Pbca HfO₂ with 12.5% Ta on the cation sublattice and 3.12% of the cation sites left vacant for charge compensation, stress-free, one quasi-random Hf27Ta4O64 cell / r2SCAN+rVV10 (remark: not checked against measurements) / energy relative to the polar orthorhombic Pca2_1 phase -21.0 meV per formula unit
amorphous In-Ga-Zn oxide (In:Ga:Zn = 1:2:1), Ga atom (bonded to 5 O; to 4 O without the defect; 2.95 Å from the defect) at interstitial H (charge -1; as a hydroxyl; nearest metals In at 2.5 Å, In at 2.6 Å, In at 2.6 Å, Ga at 2.9 Å and In at 3.0 Å) / HSE06 on r2SCAN geometries (remark: such values missed their lab check; a learned potential made the glass; it may ionize in a larger cell; metals trap two of the electrons, and in HSE06 such forms are almost never as stable as charge +1; includes a lasting rearrangement of the glass) / C_Q(⁷¹Ga) 25.4 MHz
amorphous In-Ga-Zn oxide (In:Ga:Zn = 4:2:3), O atom (bonded to 3 In and 1 Ga at 1.84 to 2.56 Å), defect-free, quenched sample 2 / r2SCAN with semicore states (remark: such values missed their lab check; a learned potential made the glass) / NQCC C_Q for ¹⁷O -3.81 MHz
a-GaZnO (Ga:Zn = 1:5), H atom (of a hydroxyl; nearest O at 0.988 and 1.86 Å; its O has Ga at 1.89 Å (which has 4 O), Zn at 1.96 Å (4 O)) at interstitial H (charge +1; as a hydroxyl; nearest metals Ga at 2.3 Å, Zn at 2.6 Å, Ga at 2.7 Å, Zn at 2.9 Å and Zn at 3.1 Å) / LAK on r2SCAN geometries (remark: such values missed their lab check, which had only other elements; a learned potential made the glass) / ²H NMR quadrupolar coupling parameter C_Q 0.228 MHz / asymmetry ηQ of the quadrupole coupling tensor 0.08
near-interface Ga dangling bond backed by three N, SiO₂ on the polar faces of GaN, 0.7 Å into the GaN from interface 1, the Ga face, (0001), of GaN against SiO2, total charge 0, reaction: Ga-H + HF → Ga-F + H2 / r2SCAN + harmonic transition-state theory (remark: one path at one site in one model; the H2 is bound to the site; an end point may not be fully relaxed; more than one step, with one saddle converged; only H's modes are counted, with one too many at the saddle; no tunnelling; not checked against measurements) / hydrogen-to-deuterium isotope effect on the forward reaction rate at 125 °C 1.1 / hydrogen-to-deuterium isotope effect on the forward reaction rate at 400 °C 1.0
Hf₀.₅Zr₀.₅O₂ in the tetragonal P42/nmc structure with Mn replacing 6.25% of the cations, charge-balanced by vacancies on 3.12% of the O sites, stress-free, one quasi-random Hf15Zr15Mn2O62 cell / r2SCAN+rVV10 / effective coordination number (ECN) of O 3.4 / mean bond distance of O to its bonded neighbours 2.144 Å
Si-terminated NbSi₂(10-12) slab with Ge substituted at one Si site 4.1 Å below the surface / RPBE on rescaled rev-vdW-DF2 geometries (remark: the same calculation in rev-vdW-DF2 missed its lab check on pure metals) / substitution energy of Ge for Si relative to bulk Ge and bulk Si 0.46 eV
bare Ru(0001) surface, reaction Hf(NMe2)4 → Hf(NMe2)3* + NMe2* (Hf(NMe2)4 = tetrakis(dimethylamido)hafnium) at a full inhibitor layer of iodoethane (bound by EtI → C2H4* + I* + ½ H2; 2.5 per nm²), less one molecule per cell,, 1.57 nm² cell / rev-vdW-DF2//r2SCAN+rVV10 (remark: not checked against measurements; the inhibitors move aside, over an unknown barrier) / ETS relative to the separated reactants -0.23 eV / activation energy Ea referenced to the adsorbed state 0.45 eV / change in transition-state energy due to the inhibitor (inhibited − uninhibited, most favorable site on each) 2.33 eV / adsorbed-product state energy with respect to the isolated reactants -0.77 eV
isolated Bi adatom on Mo(110) / transition-state theory on r2SCAN+rVV10 (remark: this method missed its lab check on barriers) / k_hop per path along the easiest direction (T = 25 °C) 2400 s⁻¹ / k_hop per path along the easiest direction (T = 100 °C) 140000 s⁻¹ / k_hop per path along the easiest direction (T = 250 °C) 1.4e+07 s⁻¹ / k_hop per path along the easiest direction (T = 400 °C) 1.8e+08 s⁻¹
wurtzite-type Al₀.₆₇Sc₀.₃₃N with calcium substituted on 4.17% and silicon on 4.17% of the cation sites, stress-free, one quasi-random Al28Sc16Si2Ca2N48 cell / r2SCAN+rVV10 / piezoelectrically stiffened longitudinal sound velocity along the c axis 8.72 km/s
Al(C2H5)2Cp adsorbed on Al/Ir-terminated IrAl(110) / optB88-vdW//rev-vdW-DF2 (remark: the same calculation in rev-vdW-DF2 missed its lab check on binding energies) / free energy of adsorption with harmonic vibrational contributions at 200 °C and 10 Pa -1.30 eV / free energy of adsorption with harmonic vibrational contributions at 300 °C and 10 Pa -0.95 eV / free energy of adsorption with harmonic vibrational contributions at 400 °C and 10 Pa -0.60 eV
diamond (carbon), point defect W_{C}, in the growth that favours it most, with chemical potentials relative to the elements of -0.46 eV for W and 0.12 eV for C / r2SCAN with HSE06 band edges (remark: not converged with the cell's size; not checked against measurements) / ΔEf(q = +1) with the Fermi energy at the VBM 12.75 eV / ΔEf(q = 0) with the Fermi energy at the VBM 14.11 eV / ΔEf(q = -1) with the Fermi energy at the VBM 18.44 eV / ΔEf(q = -2) with the Fermi energy at the VBM 24.13 eV / formation energy with the Fermi level at midgap 14.11 eV
methylated amorphous SiO₂ with 2.8 × 10¹⁴ Si-CH₃/cm² and 1.4 × 10¹⁴ OH/cm² (SiOCH model), tetrakis(dimethylamido)hafnium adsorbed, 1.45 nm² cell / transition-state theory on HSE06-D3(BJ)//r2SCAN+rVV10 (remark: not checked against measurements; one patch of a glass that a learned potential made; the slab may have a lower form) / Arrhenius activation energy for molecular desorption (250 °C) 1.07 eV / decadic logarithm of the molecular desorption rate constant in s⁻¹ at 150 °C 9.4 / decadic logarithm of the molecular desorption rate constant in s⁻¹ at 250 °C 11.9
gallium nitride, point defect Pt_{Ga}, charge 0, spin 3/2, about C3v symmetry, nucleus: Ga with 4 N at 1.94 to 1.95 Å, 3.22 Å from the atom with the most spin, mean of 3 alike / DD-PBE0 on HSE06 geometries / ⁶⁹Ga quadrupolar coupling constant CQ 4.61 MHz / Voronoi spin population of the atom 0.007 electrons
B-doped β-Ga₂O₃ (C2/m, 4.17% of Ga sites substituted, 1.6×10²¹ cm⁻³), periodic array of neutral dopants, site beside 4 O, at the undoped r2SCAN lattice, site symmetry m, no spin-orbit coupling / HSE06 on r2SCAN geometries (remark: not checked against measurements; another form is close in energy, and other methods may prefer it) / CB group velocity divided by that of the pristine host, corrected for supercell folding and taken at the level one electron per impurity atom would reach 0.98 / unfolded conduction-band spectral weight at the Fermi level expected for one electron per dopant 94 % / contribution of boron orbitals to the conduction band at the hypothetical Fermi surface for one electron per dopant 0.6 % / projected weight of the undoped conduction band on the atom to be replaced, at the level one electron per dopant would reach 2.0 %
β-Si3N4(0001) with 6.0 OH and 6.0 NH per nm², reaction OH* + aniline → NHPh* + H2O, 1.50 nm² cell, gas at 10 Pa / transition-state theory on optB88-vdW//r2SCAN+rVV10 (remark: r2SCAN+rVV10 missed its lab check on sticking probabilities; the slab has a lower form) / base-10 logarithm of the per-site net rate in s⁻¹ at 150 °C, assuming no competing reactions -21.4 / base-10 logarithm of the per-site net rate in s⁻¹ at 250 °C, assuming no competing reactions -17.6 / base-10 logarithm of the per-site net rate in s⁻¹ at 350 °C, assuming no competing reactions -14.9 / base-10 logarithm of the per-site net rate in s⁻¹ at 450 °C, assuming no competing reactions -13.0